Within rev-vdW-DF2, WSCl (F-43m) is found to have a net magnetic moment μ of 0.00 Bohr magnetons per atom.